crystal  symmetry  functional  remark  density of states within about 0.2 eV of the Fermi level [states/eV per atom]
La6Al2NO  Fm-3m  HSE06  doubtful  0.362